Simulation summary

| crystal | symmetry | method | result |
|---|---|---|---|
| tetragonal Ga3Rh2Pd | P4/mmm | hybrid DFT (HSE06) | ΔEf -0.85 eV/atom |
| tetragonal Bi2Mn2BaO | P4/mmm | DFT (LDA) | total magnetic moment per atom 0.00 μB per atom |